[r²SCAN] trigonal Nb2VC3 (P-3m1): resistivity times mean free path, ρλ (along c) = 8.870 10⁻¹⁶ Ω m²
[HSE06] tetragonal HfTiCu (P4/nmm): density of states within about 0.2 eV of the Fermi level = 0.371 states/eV per atom, shear modulus (Hill average) = 59.86 GPa, Young's modulus (Hill average) = 154.7 GPa, elastic constant C11 = 207.9 GPa, elastic constant C12 = 75.70 GPa, elastic constant C13 = 94.73 GPa
[PET-OMat-S (machine-learned potential)] tetragonal AuInGa2 (P4/mmm): elastic constant C44 = 4.81 GPa, Poisson's ratio (Hill average) = 0.444, longitudinal speed of sound in a polycrystal = 2.371 km/s, transverse speed of sound in a polycrystal = 0.753 km/s, elastic Debye temperature = 92.99 K
[DD-r2SCANH] rhombohedral CdSbSe3 (R-3): calculated band gap = 1.38 eV